Task: estimate the PBEsol on HSE06 geometries result for Ga_N in hexagonal gallium nitride (charge 0, spin 1, about C3v symmetry, nucleus: N with 4 Ga at 1.91 to 1.96 Å, 3.28 Å from the atom with the most spin, mean of 3 alike).
Answer: isotropic ¹⁴N hfcc 1.13 MHz, b(¹⁴N) in A∥ = a + 2b 0.39 MHz, ¹⁴N nuclear quadrupole coupling constant -0.86 MHz and atomic spin population (Voronoi partitioning) 0.016 electrons

Q: What does PBEsol on HSE06 geometries give for Al_Si in sinoite (disilicon dinitride oxide) (charge 0, spin 1/2, about C1 symmetry, nucleus: N with 2 Si at 1.68 to 1.70 Å and 1 Al at 1.81 Å, 2.89 Å from the atom with the most spin)?
A: The isotropic ¹⁴N hfcc is 5.62 MHz, the b(¹⁴N) in A∥ = a + 2b is 4.64 MHz, the ¹⁴N nuclear quadrupole coupling constant is -0.93 MHz and the atomic spin population (Voronoi partitioning) is 0.097 electrons.

Task: estimate the r²SCAN on HSE06 geometries result for B_Si-P_Si in β-silicon nitride (P6_3/m) (charge +1, spin 1/2, about C1 symmetry, nucleus: N with 3 Si at 1.74 to 1.75 Å, 2.77 Å from the atom with the most spin) (remark: in a test radical the isotropic part was over 25% off the all-electron value).
Answer: isotropic ¹⁴N hfcc 9.82 MHz and b(¹⁴N) in A∥ = a + 2b 6.26 MHz

Q: What does HSE06 give for As_Al in wurtzite aluminum nitride (P6_3mc) (charge -3, spin 1/2, about C1 symmetry, nucleus: N with 4 Al at 1.86 to 1.94 Å, 3.17 Å from the atom with the most spin) (remark: this charge is never the stable one)?
A: The isotropic ¹⁴N hfcc is 19.4 MHz, the b(¹⁴N) in A∥ = a + 2b is 1.89 MHz, the ¹⁴N nuclear quadrupole coupling constant is -0.19 MHz, the EFG asymmetry parameter η is 0.37, the atomic spin population (Voronoi partitioning) is 0.048 electrons and the integrated s spin density inside the atomic PAW sphere is 0.006 electrons.